Computed values

| formula | system | functional | remark | result |
|---|---|---|---|---|
| corundum-structured Ga2O3(0001) covered by Pd(111) | - | r2SCAN+rVV10 | this method failed a lab check: a work of adhesion's change between two substrates | interface separation energy 1.42 J/m²; work of adhesion (limited to the metal's work of cohesion) 1.42 J/m²; θ_c 104 ° |
| crystalline W3Hf deposited on HfO2, with 7 interfacial O atoms per nm² | - | DFT-r2SCAN | a learned potential made the glass; this method failed its lab check | WF_eff 3.939 eV |
| NaF(001) covered by Ta(110) | - | r2SCAN+rVV10 | - | separation between the metal and substrate slabs 2.51 Å |
| β-Ga2O3(001) contacted by Rh2Sb | - | DFT-r2SCAN | - | energy per unit interface area 1.66 J/m² |
| AlGaN2(000-1) contacted by FeB4 | - | r2SCAN with HSE06 band edges | this method failed its lab check | E_c − E_F at the interface 1.58 eV; E_F − E_v at the interface 2.61 eV |
| rutile IrO2(110)/tetragonal Ba2OTe(001) interface | - | r2SCAN+rVV10 | this method failed a lab check: work of separation | work of separation per unit area 1.08 J/m² |
| Sc2O3(110) covered by Ca(001) | - | r2SCAN+rVV10 | - | separation between the metal and substrate slabs 1.74 Å |
| VB(101) covered by Zr(0001) | - | r2SCAN+rVV10 | - | interface separation energy 4.41 J/m²; work of adhesion (limited to the metal's work of cohesion) 3.90 J/m²; θ_c 0 °; separation between the metal and substrate slabs 1.83 Å |
| monoclinic NdCuS2(001)/tetragonal LuVO4(100) interface | - | r2SCAN+rVV10 | - | work of separation per unit area 0.74 J/m²; smallest cross-interface atomic separation 2.03 Å; interface dipole 0.48 eV |
| P4/mmm FePd(100) on R-3m Bi2Se3(0001) | - | r2SCAN+rVV10 | - | smallest cross-interface atomic separation 2.42 Å; interface dipole -1.41 eV |
| Ga substituting for Ge or Si at the Si0.75Ge0.25/Si(001) heterointerface | 1.69×10¹⁴ per cm² | DFT-r2SCAN | the alloy is an ordered stand-in | segregation energy from bulk Si -0.15 eV; energy of segregation to the interface from within Si0.75Ge0.25 0.04 eV; dopant energy difference (Si0.75Ge0.25 interior minus Si interior) -0.18 eV |
| Ge(001) contacted by V5Si3 | - | DFT-r2SCAN | - | energy per unit interface area 1.53 J/m² |